Simulation summary

Within LDA, the point defect V_Ir^{×} in Al4IrNi2Ru (space group R-3m) (32-atom cell, from the pure elements) (remark: doubtful: it includes the strain energy of another functional's geometry) is found to have an E_form of 1.65 eV.

Te substituting for S (next to 3 Co and 1 S) in Co3CuS8 (space group R-3) (1 in 16) was studied in r2SCAN+SOC (remark: doubtful: it includes the strain energy of another functional's geometry), where its substitutional energy equals 0.89 eV.

Within PBEsol, the (101) surface plane of Mn3TaV2 (space group P4/mmm) (8.3 Å film) is found to have a work function of 4.10 eV.

Al2Ba3GeSi (space group Imm2) was studied in PBEsol, where its V/N equals 30.5 Å3/atom.

LaCr2P2 (space group I4/mmm) was studied in r²SCAN (remark: doubtful), where its bulk modulus K equals 91 GPa.

The point defect Cd_In (site 3 of 6) in a sheet of Ga2In6Se7Te (1 in 12) was studied in HSE06 (remark: doubtful), where its ionisation energy equals 6.20 eV.

Cu substituting for Ni (11-fold site) in CaNi6As4 (space group P-6m2) (1 in 18) was studied in AM05, where its electronic DOS in a window of about ±0.4 eV centered on the Fermi energy equals 0.603 states/eV per atom.

delafossite CuO2Y (space group R-3m) was studied in HSE06, where its computed largest gap near EF equals 3.916 eV and its computed highest occupied to lowest unoccupied eigenvalue gap equals 3.916 eV. Experiment gives CuO2Y (phase not stated) an optical gap of 3.5 eV.

Within rMS-RPBEl, the (11-20) surface plane of GePdTi (space group P-6m2) (6.4 Å film) is found to have an electronic DOS in a window of about ±0.2 eV centered on the Fermi energy of 0.741 states/eV per atom.

A neutral Al vacancy (site 4 of 5) in ScAl5N6 (space group P3m1) (48-atom cell, from the pure elements) was studied in r2SCAN+rVV10, where its E_form equals 9.19 eV.

VNi12Sb3 (space group P4/mmm) was studied in MACE-MPA-0 (machine-learned potential), where its formation energy equals -0.15 eV per atom.

Within r²SCAN, the (010) surface plane of CuInS2 (space group Pnma) (9.5 Å film) is found to have a computed Eg^dir of 0.735 eV. Experiment gives bulk CuInS2 (I-42d) a band gap of 1.53 eV (bulk).

Within LDA, NScZr (space group P3m1) is found to have an electronic DOS in a window of about ±0.4 eV centered on the Fermi energy of 0.790 states/eV per atom.

Al5Co (space group I4/mcm) was studied in HLE17, where its electronic DOS in a window of about ±0.4 eV centered on the Fermi energy equals 0.338 states/eV per atom.

Within r²SCAN, NbW4Mo (space group Cmm2) is found to have an electronic DOS in a window of about ±0.2 eV centered on the Fermi energy of 0.411 states/eV per atom.

BaGeNi (space group Pnma) was studied in PBEsol, where its electronic DOS in a window of about ±0.4 eV centered on the Fermi energy equals 0.600 states/eV per atom.